Calculations on a Ga atom (bonded to 4 O at 1.82 to 1.86 Å) in a-InGaZnO4 (defect-free, quenched sample 5) with HSE06 on r²SCAN geometries (remark: such values missed their lab check; a learned potential made the glass) yield a C_Q(⁷¹Ga) of 11.0 MHz. Calculations on a Ga atom (bonded to 4 O at 1.80 to 1.84 Å) in amorphous In-Ga-Zn oxide (In:Ga:Zn = 1:3:2) (defect-free, quenched sample 1) with LAK on r²SCAN geometries (remark: such values missed their lab check; a learned potential made the glass) yield a C_Q(⁷¹Ga) of 8.6 MHz. With LAK on r²SCAN geometries, we obtain for a Ga atom (bonded to 4 O; 2.94 Å from the defect) at interstitial H (charge -1; as a hydroxyl; nearest metals Ga at 2.4 Å, Ga at 2.5 Å, Ga at 2.5 Å, Ga at 2.6 Å and Ga at 2.9 Å) in amorphous Ga2O3 (remark: such values missed their lab check; a learned potential made the glass; metals trap two of the electrons, and in HSE06 such forms are almost never as stable as charge +1) a C_Q(⁷¹Ga) of -15.0 MHz.